[r²SCAN] CdIn2GeSbAs3 [Cm, No. 8], ε_[010] = +0.75%, uniaxial: mean atomic volume = 28.5 Å³ per atom
[PET-OMAD-S (machine-learned potential)] CaIrGaZn [R3m, No. 160] (remark: without LO-TO splitting): top zone-centre optical mode = 232 1/cm
[r²SCAN] MgHfAgZn [F-43m, No. 216]: mean atomic volume = 17.9 Å³ per atom
[GGA-PBEsol] Hf2NbAlC4 [Pmmm, No. 47] (remark: without LO-TO splitting): top zone-centre optical mode = 715 1/cm
[DD-r2SCANH] ordered Cd0.2Mg0.8O [I-4m2, No. 119], +4.5% shear, axes [001] and [100]: calculated band gap = 4.86 eV
[PBE0] Ba2CdBiAs [Cmc21, No. 36]: ΔE_mix vs. Cmc21 Ba2CdBi2 and Cmc21 Ba2CdAs2 = 1.633 meV per atom
[PET-OMat-S (machine-learned potential)] Ti3RhCo2 [P4/mmm, No. 123]: mean atomic volume = 13.9 Å³ per atom
[GGA-PBEsol] HfNbMo2C4 [Pmm2, No. 25]: formation energy per atom = -0.38 eV/atom